rhombohedral CdHgSeTe [R3m, No. 160], neutral Hg-on-Cd antisite (Hg<sub>Cd</sub>), calculated in a cell of 28 atoms by N12-SX → calculated largest eigenvalue gap in the neighborhood of the Fermi level 0.215 eV, calculated energy separation between the highest filled and lowest empty states 0.215 eV